Calculated properties

1. cubic beryllium peroxide (Pa$\bar{3}$), -1% biaxial strain parallel to (001): r²SCAN min. optical phonon freq. at Γ (imag. as negative) 327.6 cm⁻¹, orientationally averaged electronic relative permittivity ε$_r$,∞ 3.523, n$_∞$ (orientational average) 1.877